Calculated properties

Be₂Hg₂Zn₃Te₇ (R3m)
functional: GGA-PBEsol
lowest optical phonon at the zone centre (negative if imaginary): 16.77 cm⁻¹

K₂HOCl (P2₁/m), +2% [001] uniaxial strain, lateral dimensions fixed
functional: r²SCAN
lowest optical phonon at the zone centre (negative if imaginary): 56.63 cm⁻¹
mean electronic relative permittivity: 2.260
long-wavelength refractive index (mean over directions): 1.503

Si₃CGe₂ (I4̄m2)
functional: LDA
lowest optical phonon at the zone centre (negative if imaginary): 93.03 cm⁻¹

ScZrRuFe (F4̄3m), (001) biaxial strain, ε∥ = -2.25%, ε⊥ = 0
functional: GGA-PBEsol
lowest optical phonon at the zone centre (negative if imaginary): 190.9 cm⁻¹

Sn₃SSe₅ (R3), strained +2.4% in shear between [11̄00] and [112̄0]
functional: MACE-MPA-0+D3(BJ) (machine-learned potential)
lowest optical phonon at the zone centre (negative if imaginary): 59.65 cm⁻¹

ZrPd₂Ag (I4/mmm)
functional: HSE
lowest optical phonon at the zone centre (negative if imaginary): 130.8 cm⁻¹

CaIrGe₂ (R3̄m)
functional: GGA-PBEsol
lowest optical phonon at the zone centre (negative if imaginary): 79.06 cm⁻¹

CdZn₆Te₇ (R3m)
functional: Stillinger-Weber (force field)
lowest optical phonon at the zone centre (negative if imaginary): 22.71 cm⁻¹